Computed values

regular Si-Si bond with added H near the interface of nitrided SiO2 on Si(001), d_int = 1.2 Å (in Si, from interface #1); hybrid DFT (HSE06) (remark: one site in one model; shallow levels aren't counted); stable charge with the Fermi level at the VBM of Si 1 e; stable charge with the Fermi level at the CBM of Si -1 e
interstitial H near the interfaces of HfO2 over SiO2 on Si(001), 0.2 Å inside amorphous SiO2 from interface 1 between SiO2 and the upper (001) surface of Si, coordinated by 2 Si (q = +1) or 1 Si (q = -1); HISS (remark: one site in one model; shallow levels aren't counted; its depth differs with its charge); stable charge with the Fermi level at the VBM of Si 1 e; stable charge with the Fermi level at the CBM of Si -1 e